Computed values

At the derived from Berry phases under strain for piezoelectricity (r2SCAN+U, with HSE06's ε∞) level, Li4Al3Cr3Sb2O16 [Cm] shows a sensing figure of a clamped film of 4.4 GV/m.